Compound; Space group; Case; Theory; Remark; Result
tetragonal Cu4Ni2Y(101); I4/mmm; 7.6 Å thick layer; PBEsol; -; DOS near E_F (about ±0.2 eV) 0.656 states/eV per atom
tetragonal Pt2SrZn4; P42/mnm; -; PBEsol; without LO-TO splitting; highest Γ-point phonon frequency 203 cm-1
orthorhombic GaGe2Pd8(001); Immm; 5.8 Å thick layer; r2SCAN; -; work function Φ 5.0 eV
La2Ag4InGa3; P-4m2; Si substituting for In, 1 in 4; v2-sregTM; -; DOS near E_F (about ±0.4 eV) 0.584 states/eV per atom